Calculated properties

Compound  Space group  Case  Method  Remark  Result
gas-phase dissociative ionization e⁻ + Mg(iPr)Cl → MgCl⁺ + iPr + 2 e⁻  -  -  r2SCAN-D4//ωB97X-D3(BJ)  not checked against measurements  thermochemical threshold energy at 0 K 9.62 eV
reduced-density amorphous InGaZnO₄ (ρ = 4.75 g cm⁻³)  -  In atom (bonded to 5 O; 3.21 Å from the defect) at interstitial H (charge +1; as a hydroxyl; nearest metals Ga at 2.5 Å, Ga at 2.5 Å, Zn at 2.6 Å, In at 2.9 Å and In at 3.2 Å)  r²SCAN  not checked against measurements; a learned potential made the glass; the structure isn't a minimum in HSE06; without the cell's charged background, about 0.2 eV higher per unit of positive charge; with the core hole its sign may differ  initial-state In 1s binding-energy shift (relative to its element's mean in the defect-free film) 0.13 eV; initial-state In 1s binding-energy shift (relative to the same atom without the defect) 0.09 eV
O vacancy in amorphous In–Ga–Zn–O with a cation ratio In:Ga:Zn of 2:1:1  -  average of (1 In, 1 Ga, 1 Zn)-coordinated O sites  r²SCAN  a learned potential made the glass; not checked against measurements  energy relative to the average O site (charge +2) 0.05 eV
one K atom on defect-free freestanding single-layer 1T-PtS₂  -  adsorption site, 48-atom periodic sheet  r2SCAN+rVV10  the spin state depends on the k-mesh  highest filled level relative to the vacuum (on the atom's side) -3.53 eV; lowest empty level relative to the vacuum (on the atom's side) -3.22 eV
CsCl-type PdLu  Pm-3m, no. 221  -  r2SCAN + SOC + Boltzmann transport  the same calculation in r2SCAN missed its lab check  electron mean free path at 295 K, as ρλ over the phonon-limited resistivity 10.4 nm; current-weighted electron mean free path at 295 K 10.7 nm
clean Ru(0001)  -  ordered monolayer of the phosphonic acid C11H25O3P (R-PO(OH)2 → RPO3H* + ½ H2, R = undecyl)  rev-vdW-DF2  not checked against measurements; a small difference, which magnifies errors  reaction energy per added molecule (on going from 3.17 to 3.97 per nm², negative if favourable) -3.2 eV; reaction energy per added molecule (on going from 3.97 to 4.54 per nm², negative if favourable) -3.4 eV
molecular O₂ trapped interstitially in an amorphous In/Ga/Zn oxide, In:Ga:Zn = 5:1:3  -  -  r²SCAN  a learned potential made the glass; not checked against measurements, and a related check on crystals missed; the sites that gave a value needn't be typical  standard deviation over sites beside voids of the transition level (0/-2) 0.29 eV
gas-phase reaction SnMeCl3 → SnMeCl2 + Cl  -  -  a collision-limit estimate on r2SCAN-D4//PBE0-D3(BJ)  not checked against measurements  log10 of an upper bound on the high-pressure rate constant in s⁻¹ (200 °C) -22.4; log10 of an upper bound on the high-pressure rate constant in s⁻¹ (300 °C) -15.5; log10 of an upper bound on the high-pressure rate constant in s⁻¹ (400 °C) -10.6
hydrogenated silicon-rich silicon nitride (SRN, a-SiN:H, H atomic fraction 13%) represented by Si₅₂N₅₆H₁₆  -  reaction Si-Si + HF → Si-F + H-Si of one molecule with one Si-Si bond, for a typical Si–Si bond of 2.34 Å, with 3 N and 1 Si neighbors on the attacked atom and 3 N and 1 Si on the leaving atom, whose other bonds make angles of 94°, 101° and 129° with this bond  transition-state theory on r2SCAN+rVV10  not checked against measurements; the glass is a bond-switching model; other bonds change too; the highest of 2 saddles; no tunnelling or back reaction  log10 of the prefactor in s⁻¹ (including the zero-point term, 900 °C) 13.2
bare (0001) face of beta-Si₃N₄  -  C atom (bonded to H and 2 C, and to Si of the surface; C-C 1.47 to 1.57 Å, C-surface Si 1.95 Å) of intact adsorbed aniline, θ = 0.67 nm⁻²  HSE06 ΔSCF on r2SCAN+rVV10 geometries  its lab check passed, but had no case like this; the surface is metastable, as it has a lower form  core-level C 1s binding energy (from the vacuum level of the adsorbate-free surface, calibrated to one measured line) 290.36 eV
Mo self-diffusion along the coincidence interface of Mo(001) with TiN(001)  -  matched at 8:9 surface cells, rotated by 45°, TiN strained by -0.7% and -0.7%  r²SCAN  this method missed its lab check; an idealized interface  activation energy including any defect formation (along [010]) 2.13 eV; activation energy including any defect formation (along [-100]) 2.13 eV; activation energy in the easiest direction minus the bulk's -2.28 eV
N on O's site in amorphous In-Ga-Zn oxide (In:Ga:Zn = 3:1:1)  -  at an O site originally bonded to Zn at 1.96 Å, Zn at 2.06 Å, In at 2.08 Å, Zn at 2.14 Å  HISS  a learned potential made the glass; not checked against measurements, and a related check on crystals missed; a single hole may be bound too weakly; one site in one model  transition level below conduction band (+1/0) 1.05 eV; transition level below conduction band (0/-1) 0.32 eV; transition level above valence band (+1/0) 2.25 eV; transition level above valence band (0/-1) 2.98 eV
MoF₆ adsorption on Ge(100)-2×1 with a single Cl on each atom of every dimer  -  undissociated, 0.78 molecules/nm²  r2SCAN+rVV10 in VASP  not checked against measurements; the gap nearly closes, so it's sensitive to the cell and method  adsorption energy (negative if bound) -0.31 eV
the gas-phase dissociation VCl3(SH) → VCl2(SH) + Cl  -  -  CCSD(T)//ωB97X-D3(BJ)  not checked against measurements; some of this molecule's thresholds have a large triples correction  bond dissociation energy at 0 K 3.39 eV
gas-phase dissociative electron attachment e⁻ + InMe3(NCMe) → InMe2(NCMe)⁻ (as loosely held pieces) + CH3  -  NCMe: acetonitrile  PBE0-D3(BJ)//ωB97X-D3(BJ)  not checked against measurements  thermochemical threshold energy at 0 K 1.44 eV
amorphous Al2O3 with 7.2 OH per nm²  -  inhibitor layer of FC6H4NH2 (bound by FC6H4NH2 + OH* → C6H5NF* + H2O), 1.11 nm² cell  optB88-vdW//r2SCAN+rVV10  r2SCAN+rVV10 missed its lab check on layers' densities and losses; one patch of a glass that a learned potential made; the full layer is unfavourable at 200 °C and 100 Pa; the slab has a lower form  reaction energy per added molecule (from 2.7 to 3.6 per nm²) 0.20 eV; reaction energy per added molecule (from 3.6 to 4.5 per nm²) 0.45 eV